Simulation summary

At the GGA-PBEsol level, B replacing Ga (BGa) (next to 4 As) in Al4 As5 Ga2 Sb1 (space group No. 146) (1 in every 8 substituted) shows a substitution energy E_sub of 1.72 eV.
According to GGA-PBEsol, Ti replacing Hf (TiHf) in hafnium nickel silicide HfNi2Si2 (space group No. 129) (1 in every 8 substituted) has a substitution energy E_sub of 0.67 eV.
According to mBEEF, Ti replacing Mg (TiMg) in magnesium carbide MgC2 (space group No. 136) (1 in every 16 substituted) (remark: doubtful: it includes the strain energy of another functional's geometry) has a substitution energy E_sub of 0.10 eV.
According to TM, Ni replacing Ca (NiCa) in calcium aluminum oxide CaAl2O4 (space group No. 11) (1 in every 4 substituted) (remark: doubtful: it includes the strain energy of another functional's geometry) has a substitution energy E_sub of 6.18 eV.
According to r²SCAN, Ag replacing Y (AgY) in ThSi2-type YSi2 (space group No. 141) (1 in every 18 substituted) has a substitution energy E_sub of 4.06 eV.
At the r²SCAN level, a rhenium dopant on a tin site in ilmenite-type calcium tin oxide (1-in-8 replacement) (remark: doubtful) shows a substitution energy E_sub of 1.49 eV.
At the r²SCAN+SOC level, Ga replacing Zn (GaZn) (next to 3 S and 1 Se) in S2 Se1 Zn3 (space group No. 186) (1 in every 24 substituted) (remark: doubtful) shows a substitution energy E_sub of 1.71 eV.
At the OFR2 level, Bi substituting for Ta in Ta2Co (space group I4/mcm) (1 in 16) (remark: doubtful: it includes the strain energy of another functional's geometry) shows a substitution energy E_sub of 1.78 eV.
According to GGA-PBEsol, Co replacing Fe (CoFe) in iron aluminum silicide Fe2AlSi (space group No. 123) (1 in every 16 substituted) has a substitution energy E_sub of -0.40 eV.
At the SG4 level, Ga replacing B (GaB) (10-fold site) in molybdenum boride Mo5B3 (space group No. 69) (1 in every 12 substituted) shows a substitution energy E_sub of 0.75 eV.
According to HSE06, Sb replacing Te (SbTe) in Ga2 Se1 Te2 (space group No. 8) (1 in every 14 substituted) has a substitution energy E_sub of 1.53 eV.
At the GGA-PBEsol level, Li replacing Zn (LiZn) in intermetallic Sr4Zn (space group No. 139) (1 in every 5 substituted) shows a substitution energy E_sub of 0.33 eV.
At the LDA level, Co substituting for Ni in NbNi2Si2 (space group I4/mmm) (1 in 10) (remark: doubtful: it includes the strain energy of another functional's geometry) shows a substitution energy E_sub of 0.18 eV.
At the r²SCAN level, Si substituting for Al (next to 8 Ag and 4 Al) in Ag5Al3 (space group P-4m2) (1 in 12) shows a substitution energy E_sub of 1.05 eV.
According to GGA-PBEsol, Au replacing Ta (AuTa) (12-fold site) in tantalum boride Ta3B2 (space group No. 127) (1 in every 18 substituted) has a substitution energy E_sub of 1.59 eV.
According to SevenNet-0 (machine-learned potential), Al replacing Ge (AlGe) (next to 2 Ge, 4 Mo and 5 Ti) in titanium molybdenum germanide Ti4Mo2Ge5 (space group No. 15) (1 in every 20 substituted) has a substitution energy E_sub of 0.31 eV.
At the HSE06 level, Ag replacing Mg (AgMg) in intermetallic Mg3Y3PtPd2 (space group No. 157) (1 in every 9 substituted) shows a substitution energy E_sub of 0.21 eV.
According to HSE06, Sn replacing Ga (SnGa) (4-fold site) in intermetallic La2Au4AgGa3 (space group No. 21) (1 in every 9 substituted) (remark: doubtful: it includes the strain energy of another functional's geometry) has a substitution energy E_sub of -0.29 eV.
According to r²SCAN+rVV10, Mn substituting for Co in LaCoIn5 (space group P4/mmm) (1 in 4) (remark: doubtful: it includes the strain energy of another functional's geometry) has a substitution energy E_sub of -0.25 eV.
At the mBEEF level, Cd replacing W (CdW) in MoPt2-type WPt2 (1 in every 9 substituted) (remark: doubtful: it includes the strain energy of another functional's geometry) shows a substitution energy E_sub of 1.49 eV.
According to rVV10, In replacing Sn (InSn) (site 1 of 2) in zirconium tin selenide ZrSn3Se8 (space group No. 10) (1 in every 9 substituted) has a substitution energy E_sub of 0.16 eV.
According to GGA-PBEsol, Li replacing Zn (LiZn) (site 5 of 5) in magnesium zinc sulfide Mg2Zn5S7 (space group No. 160) (1 in every 15 substituted) has a substitution energy E_sub of 0.61 eV.
According to r²SCAN, Ge replacing Sb (GeSb) in Hg1 P1 Sb1 (space group No. 156) (1 in every 9 substituted) (remark: doubtful: it relaxed to a cell whose proportions differ from the given one's by over 8%) has a substitution energy E_sub of -0.06 eV.
At the GGA-PBEsol level, Sn replacing Al (SnAl) in rhombohedral LaAlO3 (space group No. 167) (1 in every 8 substituted) shows a substitution energy E_sub of 7.20 eV.
According to r²SCAN, Au substituting for Pt (site 1 of 3) in Na3Pt10Si5 (space group R32) (1 in 20) has a substitution energy E_sub of 0.38 eV.
According to HSE06, Rh substituting for Co (site 2 of 3) in La2Co5B4 (space group Fmmm) (1 in 15) has a substitution energy E_sub of -1.22 eV.
At the SG4 level, Se replacing P (SeP) in P2 S1 Sc6 Te3 (space group No. 2) (1 in every 6 substituted) shows a substitution energy E_sub of -0.07 eV.
According to r²SCAN+D3(BJ), Si replacing Ga (SiGa) (site 5 of 6) in As2 Ga6 N1 P3 (space group No. 6) (1 in every 12 substituted) has a substitution energy E_sub of 0.62 eV.
At the BEEF-vdW level, Cd substituting for Mg in MgRhPdZn (space group F-43m) (1 in 8) shows a substitution energy E_sub of 1.01 eV.
At the PET-OMat-S (machine-learned potential) level, Te replacing As (TeAs) (next to 1 Ga and 3 In) in As3 Ga1 In6 Sb4 (space group No. 1) (1 in every 6 substituted) shows a substitution energy E_sub of -0.19 eV.
According to r²SCAN, In replacing Ag (InAg) in intermetallic SrScAg2 (space group No. 123) (1 in every 16 substituted) has a substitution energy E_sub of -0.68 eV.
At the r²SCAN level, In substituting for Al in NbIrCuAl (space group F-43m) (1 in 8) shows a substitution energy E_sub of 1.16 eV.